Simulation summary

r2SCAN gives LaTiSe₃ (Cmcm, #63) a formation enthalpy of -1.84 eV/atom.